* Ni incorporated on the Si sublattice where Si-terminated NiSi2(111) meets Ta-terminated WC-type TaN(0001) in a coincidence lattice, 7:12 surface-cell coincidence at 10.9° rotation, TaN strained by -1% and -1%, one antisite atom per 0.88 nm²: r2SCAN (remark: this method missed its lab check; an idealized interface, with no sites tried inside the TaN; the host has moments that may be an artifact; the conductor would break within itself first) change in work of separation per antisite atom from the Rice–Wang model, antisite on the NiSi2 fracture surface, negative for embrittlement 0.16 eV, change in work of separation normalised per unit area, antisite on the NiSi2 fracture surface 0.03 J m⁻²
* Sb substituting for Si at the (103)[010] symmetric tilt grain boundary in C11b WSi2, one solute atom per 1.00 nm²: PBEsol (remark: not checked against measurements) free-surface minus interface segregation energy per solute atom (Rice-Wang, negative = embrittling), with the solute at its as-cleaved surface site -2.12 eV
* low-density a-InGaZnO4 model with ρ = 5.24 g·cm⁻³, O atom (bonded to 1 In, 1 Ga and 1 Zn; 3.20 Å from the defect) at an O vacancy (charge 0; the missing O was bonded to 1 Ga and 2 Zn; nearest metals Zn at 1.4 Å, Zn at 1.6 Å, Ga at 1.6 Å, Zn at 3.5 Å and Ga at 3.6 Å): r2SCAN (remark: not checked against measurements; a learned potential made the glass; with the core hole its sign may differ) initial-state O 1s core-level shift (CLS) from the mean O binding energy in the defect-free film -0.30 eV, O 1s binding energy shift without final-state effects, relative to the same atom in the absence of the defect -0.13 eV
* a-SiO2 with 4.1 surface OH sites per nm², band of the Si-O stretch of OH bonded to Mo and Si (mixed with the motion of the slab's own bonds; one mode per cell) at the reacting site before the step O-H* + O-MoCl4* → (O)2MoCl3* + HCl (earlier: MoCl5 binds at O-H and loses Cl as HCl), cell area 1.5 nm²: rev-vdW-DF2 (remark: not checked against measurements; one small patch, and a learned potential made the glass; less sure, as it couples to atoms that were held) out-of-plane IR intensity per cell 40 km/mol
* clean W(110), reaction HfCl4 → HfCl3* + Cl* at a full inhibitor layer of 1,3-diisopropylimidazol-2-ylidene (bound by IiPr → C9H15N2* + ½ H2; 1.3 per nm²), 1.48 nm² slab cell, gas phase at 10 Pa: transition-state theory on r²SCAN+rVV10 (remark: not checked against measurements; the product can fall back, so it assumes a further step that takes 1 s; with estimated vibrations) log10 of net reaction events per site per second at 150 °C, disregarding competing reactions 2.8, log10 of net reaction events per site per second at 250 °C, disregarding competing reactions 2.3, log10 of net reaction events per site per second at 350 °C, disregarding competing reactions 2.1
* wurtzite AlN with Mg on 8.33% of the cation sites and O on 8.33% of the anion sites, stress-free, one quasi-random Al44Mg4N44O4 cell: r2SCAN clamped static relative permittivity perpendicular to the c axis 7.67, εzz (static, z ∥ c) at constant strain 9.28
* near-interface V_O in a Hf0.5Zr0.5O2/SiO2/Si(001) heterostructure, 0.1 Å into the amorphous SiO2 from interface 2, the first interface of SiO2 with Hf0.5Zr0.5O2, total charge +2, reaction: H in the O vacancy + H on a nearby anion → the vacancy + H2: r2SCAN (remark: one path at one site in one model; not checked against measurements) Ea,fwd 0.35 eV, reverse activation energy 1.23 eV, EFS − EIS -0.88 eV
* Ni3Si [Pm-3m], V_Ni–C complex, C in 5-fold Ni coordination: PBEsol on rescaled r²SCAN geometries (remark: not checked against measurements) Eb of interstitial C to the vacancy (no ZPE, Eb > 0 for attraction) 0.47 eV, Eb(C–vacancy) for interstitial C (positive = bound, incl. r²SCAN ZPE) 0.49 eV
* ZrN [Fm-3m], manganese diffusion by exchange with a vacancy, on the N sublattice, in a pair with one N vacancy: optB86b-vdW on r²SCAN geometries (remark: not checked against measurements) solute–vacancy binding enthalpy at 0 K (positive when the pair is bound) 0.04 eV
* splitting of chemisorbed CH2N into adsorbed CH2 and a nitrogen adatom on Si-terminated Mo5Si3(110): rev-vdW-DF2 (remark: this method missed its lab check) activation energy from the adsorbed reactant 1.43 eV
* a-InGaZnO (In:Ga:Zn = 1:3:2), Zn atom (bonded to 4 O at 1.90 to 2.17 Å), defect-free quenched configuration #7: HSE06 on r²SCAN geometries (remark: such values missed their lab check; a learned potential made the glass) ⁶⁷Zn quadrupolar coupling constant C_Q -29.5 MHz
* AlB2-type LuB2, geometry optimized at the r²SCAN level: PBEsol + Boltzmann transport with a constant mean free path (remark: the same calculation in r2SCAN missed its lab check) ordinary low-field Hall coefficient RH for B ∥ a at 295 K (negative for electrons) 0.196 ×10⁻¹⁰ m³/C, RH (ordinary, B → 0, B ∥ c, T = 295 K, negative if electron-like) 0.075 ×10⁻¹⁰ m³/C, direction-averaged initial slope dρ_H/dB of the ordinary Hall resistivity at 295 K (negative if electron-like) 0.156 ×10⁻¹⁰ m³/C